Within r2SCAN, orthorhombic La<sub>2</sub>FeO<sub>2</sub>S<sub>2</sub> (Pccm, #49) is found to have an atomic volume of 20 Å³ per atom.

Within r2SCAN+rVV10, rhombohedral HfF (hafnium monofluoride) (R-3m, #166) is found to have a magnetic moment per atom of 0.0 μB/atom.

orthorhombic YMnNi (Imma, #74) was studied in r2SCAN, where its mass per unit volume equals 6.58 g/cc, its energy relative to competing phases equals 28 meV/atom, its cohesive energy equals 4.23 eV atom⁻¹ and its total density of states (TDOS) at E<sub>F</sub> equals 0.55 per eV per atom.

Within r2SCAN, monoclinic LiMn<sub>2</sub>O<sub>3</sub>(OH)<sub>3</sub> (Cm, #8) is found to have an E<sub>form</sub> of -1.7 eV atom⁻¹.

Within r2SCAN+U, triclinic Mn<sub>3</sub>(TeO<sub>3</sub>)<sub>4</sub> (P-1, #2) is found to have a magnetic moment per atom of 0.0 μB/atom.

triclinic P<sub>6</sub>S<sub>19</sub> (P1, #1) was studied in r2SCAN+D4, where its magnetic moment per atom equals 0.0 μB/atom.

Within HSE06, monoclinic Ba<sub>2</sub>SrWO<sub>6</sub> (C2/m, #12) is found to have a computed bandgap of 4.3 eV.

Within r2SCAN, orthorhombic ThSe<sub>3</sub> (thorium triselenide) (Pnma, #62) is found to have a magnetic moment per atom of 0.0 μB/atom.